Computed values

Al2BaPd2 (space group #129), wavelength: 633, thickness: 10 by PBEsol → minimum plasma energy over polarizations 3.30 eV, reflectance (633 nm) 68 %, plasmonic figure of merit −ε′/ε″ at 633 nm 0.83, lightness index L* 85, a* -6, b* color value (+ yellow, − blue) 18
B2CaMg7 (space group #156), wavelength: 564, thickness: 10 by PBEsol → minimum plasma energy over polarizations 3.54 eV, ωp,mid/ωp,max (principal values) 1, reflectance (564 nm) 87 %, plasmonic figure of merit −ε′/ε″ at 564 nm 3.02, lightness index L* 95, a* 1
GaMg3Sr (space group #129), wavelength: 300, thickness: 10 by PBEsol → minimum plasma energy over polarizations 2.28 eV, reflectance (300 nm) 77 %, plasmonic figure of merit −ε′/ε″ at 300 nm 2.61, lightness index L* 87, a* -1, b* color value (+ yellow, − blue) -6
In2O4PbZr2 (space group #164), wavelength: 633, thickness: 10 by PBEsol → minimum plasma energy over polarizations 0.08 eV, ωp,mid/ωp,max (principal values) 1, transparency bandwidth above the lowest plasmon energy 0.49 eV, reflectance (633 nm) 61 %, plasmonic figure of merit −ε′/ε″ at 633 nm 0.97, lightness index L* 79
SeTeY (space group #71) by r2SCAN+rVV10 → minimum plasma energy over polarizations 0.34 eV, planar-surface αs 60 %, plasmonic figure of merit −ε′/ε″ at 633 nm 0.00, reflectance (633 nm) 42 %, visible light transmittance of a film 10 nm thick 74 %, reflectance contrast between polarisations at 633 nm 48 points
KNaC6Cl (space group R3m) by r2SCAN+rVV10 → minimum plasma energy over polarizations 1.16 eV, planar-surface αs 48 %, plasmonic figure of merit −ε′/ε″ at 633 nm 2.58, reflectance (633 nm) 59 %
Ta2SiTe2 (space group R3m), wavelength: 633, thickness: 10 by PBEsol → minimum plasma energy over polarizations 0.67 eV, ωp,mid/ωp,max (principal values) 1, reflectance (633 nm) 48 %, plasmonic figure of merit −ε′/ε″ at 633 nm 0.00, lightness index L* 68, a* 9
AlPtSi (space group #216) by r2SCAN → minimum plasma energy over polarizations 7.26 eV, planar-surface αs 31 %, plasmonic figure of merit −ε′/ε″ at 532 nm 0.00, reflectance (532 nm) 22 %, visible light transmittance of a film 10 nm thick 75 %, reflectance contrast between polarisations at 532 nm 0 points
CaGaIr (space group #62), wavelength: 633, thickness: 10 by PBE → minimum plasma energy over polarizations 3.32 eV, reflectance (633 nm) 63 %, plasmonic figure of merit −ε′/ε″ at 633 nm 0.18, lightness index L* 83, a* 0.00, b* color value (+ yellow, − blue) 5
Hf2TaSi2 (space group P4/mbm), wavelength: 633, thickness: 10 by PBEsol → minimum plasma energy over polarizations 3.57 eV, ωp,mid/ωp,max (principal values) 1, reflectance (633 nm) 49 %, plasmonic figure of merit −ε′/ε″ at 633 nm 0.00, lightness index L* 75, a* 1
InNa5S2 (space group #129) by r2SCAN+rVV10 → minimum plasma energy over polarizations 0.02 eV, planar-surface αs 50 %, plasmonic figure of merit −ε′/ε″ at 633 nm 0.00, reflectance (633 nm) 56 %, visible light transmittance of a film 10 nm thick 86 %, reflectance contrast between polarisations at 633 nm 52 points
Al16Cu9 (space group #225) by r2SCAN → minimum plasma energy over polarizations 6.63 eV, planar-surface αs 33 %, plasmonic figure of merit −ε′/ε″ at 555 nm 0.00, reflectance (555 nm) 46 %, visible light transmittance of a film 10 nm thick 26 %, reflectance contrast between polarisations at 555 nm 0 points
In3LiMg2 (space group #51), wavelength: 250, thickness: 10 by PBEsol → minimum plasma energy over polarizations 6.39 eV, ωp,mid/ωp,max (principal values) 0.86, reflectance (250 nm) 83 %, plasmonic figure of merit −ε′/ε″ at 250 nm 3.84, lightness index L* 92, a* 0.00
AlCaMg (space group #74), wavelength: 300, thickness: 10 by PBEsol → minimum plasma energy over polarizations 4.66 eV, reflectance (300 nm) 60 %, plasmonic figure of merit −ε′/ε″ at 300 nm 0.97, lightness index L* 84, a* 2, b* color value (+ yellow, − blue) 6
CuIn2Se4 (space group I-4) by r2SCAN+rVV10 → minimum plasma energy over polarizations 2.54 eV, planar-surface αs 71 %, plasmonic figure of merit −ε′/ε″ at 633 nm 0.00, reflectance (633 nm) 16 %, visible light transmittance of a film 200 nm thick 33 %, reflectance contrast between polarisations at 633 nm 1 points
MgP (space group #225), wavelength: 532, thickness: 10 by PBEsol → minimum plasma energy over polarizations 6.21 eV, ωp,mid/ωp,max (principal values) 1, transparency bandwidth above the lowest plasmon energy 0.00 eV, reflectance (532 nm) 62 %, plasmonic figure of merit −ε′/ε″ at 532 nm 1.54, lightness index L* 84